Computed values

Sn2Sb2Se5 (Cm), (010) surface, 11.8 Å film | LDA | E_vac − E_CBM 4.1 eV
(11-20) YLuO3 surface (P3m1, trigonal), 3.6 Å film | HSE06@PBE | valence band maximum below the vacuum level 6.0 eV
In3NP2 (P3m1), S substituting for N, 1 in 4 | PET-MAD-S 1.6 (machine-learned potential) | substitution energy E_sub -2.3 eV
PtPdNi2Si4 (Pm), Co substituting for Pt, 1 in 4 | r2SCAN | density of states within about 0.4 eV of the Fermi energy 0.277 states/eV per atom
NiCu2 (C2/m, monoclinic) | PBE | V/N 12 Å^3/atom
ordered HfS1.5Se0.5 (P3m1, trigonal) | r²SCAN+D3(BJ) | unit-cell edge length a 3.660 Å | lattice constant c 11.93 Å
LaYO3 (C2/m), (010) surface, 7.6 Å film | PBE (remark: doubtful: it includes the strain energy of another functional's geometry) | surface energy γ 1.1 J m-2
CdI2-type PtSe2, freestanding sheet, 1 layer | PBE | valence band maximum below the vacuum level 5.6 eV
Sn2GeSi (Pmm2) | PBEsol | unit-cell edge length a 4.227 Å | unit cell dimension b 4.288 Å | lattice constant c 6.091 Å
(10-11) PdNi4 surface (R-3m, rhombohedral), 4.5 Å film | PBE | mean nearest-neighbour (NN) spacing 2.396 Å | z_max − z_min of the slab's atomic positions 4.059 Å | smallest interatomic separation 2.333 Å
Sc4Se3Te3, neutral Te-on-Se antisite (6-fold site) in a sheet, 20-atom cell | HSE06 | computed largest gap near EF 1.397 eV | computed E_gap (HOMO-LUMO) 1.397 eV
Sn2Si3C4Ge (Cm, monoclinic) | AM05 | density of states within about 0.4 eV of the Fermi energy 0.103 states/eV per atom
monoclinic GaAlO3 (C2/m), (100) surface, 11.7 Å film | LDA | E_vac − E_CBM 4.1 eV
CoNiSi4 (P4/mmm), Mn substituting for Ni, 1 in 4 | PBE | unit-cell edge length a 3.806 Å | lattice constant c 5.400 Å | ⟨d⟩ from the doped site to its 8 NNs 2.327 Å | ΔV/V (per-atom volumes) 0.339 %
Al4PAs2Sb (R3m), Te substituting for Sb, 1 in 4 | PET-OMat-S (machine-learned potential) | substitution energy E_sub -0.4 eV
(010) Fe3CoPdNi surface (Cm, monoclinic), 7.2 Å film | r2SCAN | density of states within about 0.2 eV of the Fermi energy 0.758 states/eV per atom | degree of spin polarisation around EF -63.31 % | maximum local spin moment 3.159 Bohr magnetons
WMo3Se2Te6, neutral Vac_Mo (next to 2 Mo, 1 Se and 5 Te) in a sheet, 24-atom cell | rVV10 | thickness d from the bottommost to the topmost atom 10.75 Å | average outward displacement of the defect's nearest neighbors -0.010 Å | max. displacement of host atoms 0.437 Å
zinc-blende AlAs (F-43m), (110) surface, 4.0 Å film | HSEsol | valence band maximum below the vacuum level 6.2 eV [expt.: AlAs (F-43m): ionisation energy 6 eV]
Ag3Au, (111)-oriented film, about 7 Å thick | PBE | density of states within about 0.2 eV of the Fermi energy 0.502 states/eV per atom
(100) ZnO surface (P4_2/mnm, tetragonal), 5.6 Å film | WC | valence band maximum below the vacuum level 5.4 eV [expt.: ZnO (P63mc): ionisation energy 7.82 eV (photothreshold)]
Ti2WVO8 (Cm, monoclinic) | HSE06 | magnetization M 0.2 μB/atom
Mg2ZnCdW4O16 (C2) | PBEsol | average distance d_avg from Zn to the 6 nearest atoms 2.124 Å | average distance d_avg from Cd to the 6 nearest atoms 2.233 Å
CaHfO2F2 (R3m, rhombohedral) | SevenNet-l3i5 (machine-learned potential) | Voigt–Reuss–Hill shear modulus 55.57 GPa | modulus of elasticity (Hill average) 145.0 GPa | elastic tensor component C11 209.8 GPa | elastic tensor component C12 108.0 GPa | elastic tensor component C13 83.07 GPa | elastic tensor component C33 162.7 GPa
SnSi5 (P-3m1, trigonal), P_Si (site 3 of 5), 10% P | WC+SOC | density of states within about 0.4 eV of the Fermi energy 0.157 states/eV per atom
khatyrkite (Al2Cu), (101) facet, 5.6 Å film | PBE (remark: doubtful: it includes the strain energy of another functional's geometry) | surface energy γ 1.1 J m-2
MgCdZn2SeS3 (Cm, monoclinic) | PET-OMat-S (machine-learned potential) | formation energy per atom -0.9 eV atom⁻¹
(110) Mo6C5 surface (C2/m, monoclinic), 4.4 Å film | PBEsol | density of states within about 0.2 eV of the Fermi energy 0.791 states/eV per atom
Ti4CoAl7 (Pmmm, orthorhombic), Zn_Al (site 2 of 5), 14.3% Zn | PBE (remark: not the ground state) | unit-cell edge length a 3.865 Å | unit cell dimension b 3.988 Å | lattice constant c 11.92 Å | ⟨d⟩ from the doped site to its 12 NNs 2.805 Å | ΔV/V (per-atom volumes) -0.698 %
IrSi (P2_13, cubic), Pd_Ir, 1 in 16 | TPSS (remark: doubtful: it includes the strain energy of another functional's geometry) | substitution energy E_sub 0.1 eV
Ga2Al2AsSb3 (R3m, rhombohedral) | PBEsol | V/N 27 Å^3/atom
(100) ordered AlP0.6As0.4 surface (Imm2, orthorhombic), 3.9 Å film | PBE | computed Eg (direct) 2.155 eV
CuInO2 (P6_3/mmc, hexagonal) | LDA | unit-cell edge length a 3.262 Å | lattice constant c 11.40 Å